{"formula": "CaGd3N4", "sg": "Pm-3m", "case": "neutral v_N", "xc": "r2SCAN meta-GGA", "change of the net moment by a vacancy [μB]": 3}
{"formula": "rock salt CdSe", "xc": "r2SCAN+rVV10", "shear modulus [GPa]": 35, "Young's modulus [GPa]": 92, "measured": "CdSe (P63mc): shear modulus 15 GPa (polycrystal, 298 K), Young's modulus 50 GPa"}